We ran SOGGA11 on Ba<sub>2</sub>AlGa<sub>3</sub>O<sub>8</sub> (P3, No. 143) (remark: doubtful) and found that its direction-averaged hole mass m<sub>h</sub> (harmonic mean) is 3.211 mₑ.

When Sb substituting for Si in NpPd2Si2 (I4/mmm) (1 in 10) is calculated with PBEsol (remark: not the ground state), the ΔE<sub>sub</sub> is 0.92 eV.

We ran r2SCAN on Ta<sub>9</sub>Nb<sub>2</sub> (C2/m, No. 12) and found that its cell length a is 15.53 angstrom, its cell length b is 4.666 angstrom, its cell parameter along the c axis is 5.485 angstrom, its volumetric mass density is 15.17 g cm⁻³, its average nearest-neighbor distance is 2.845 angstrom and its angle between the a and c axes of the conventional cell is 90.20 deg.

We ran r2SCAN+SOC on a (001)-oriented surface of Nb<sub>2</sub>V<sub>2</sub>C<sub>3</sub> (C2/m, No. 12) (10.0 Å thick film) and found that its DOS within ~0.2 eV of E<sub>F</sub> is 0.491 states/eV per atom.

We ran r2SCAN on Te<sub>As</sub> (6-fold site) in As<sub>2</sub>Se<sub>3</sub> (C2/m, No. 12) (1/12 substitution) (remark: doubtful: it includes the strain energy of another functional's geometry) and found that its ΔE<sub>sub</sub> is 0.90 eV.

When a neutral Ge-on-Ca antisite in CaGeN (P4/nmm) (24-atom cell, from the pure elements) is calculated with HSE06 (remark: doubtful: it includes the strain energy of another functional's geometry), the formation energy E<sub>f</sub> is 4.03 eV.

We ran SevenNet-l3i5 (machine-learned potential) on In<sub>3</sub>Ga<sub>2</sub>PAs<sub>4</sub> (Cm, No. 8) and found that its formation energy from the elements is -0.28 eV atom⁻¹.

We ran HISS on the (001) surface of Ru2Rh3Pt4 (C2/m) (11.6 Å film) and found that its E<sub>vac</sub> − E<sub>F</sub> is 5.38 eV.

When S incorporated on the O sublattice (site 2 of 4) in Bi3IrO7 (Cmcm) (1 out of 28) is calculated with PBEsol, the DOS within ~0.4 eV of E<sub>F</sub> is 0.348 states/eV per atom.

We ran PBEsol on KNaMg2P2 (P4mm) and found that its calculated largest eigenvalue gap in the neighborhood of the Fermi level is 1.454 eV and its calculated ε(lowest unoccupied) − ε(highest occupied) is 1.454 eV.

We ran HSE06 on V<sub>Mg</sub><sup>0</sup> (4-fold site) in Mg<sub>5</sub>Zn<sub>2</sub>In (Fmmm, No. 69) (32 atoms per supercell, pure elements as reference) (remark: doubtful: it includes the strain energy of another functional's geometry) and found that its formation energy E<sub>f</sub> is 0.88 eV.

We ran mBEEF on Sn<sub>Zr</sub> in ScHfZr<sub>2</sub>N (P2/m, No. 10) (1/12 substitution) and found that its DOS within ~0.4 eV of E<sub>F</sub> is 0.864 states/eV per atom.